Calculations on AlMe2Cl adsorbed on α-quartz SiO2(0001) with 9.7 F per nm² (coverage 0.70 per nm², intact) with ωB97M-V//r2SCAN+rVV10 (remark: not checked against measurements; counts from the monomer, though the vapour can be largely dimers; at best metastable, as a reacted form is lower in r2SCAN+rVV10) yield an electronic adsorption energy ΔE_ads, exothermic negative of -0.55 eV.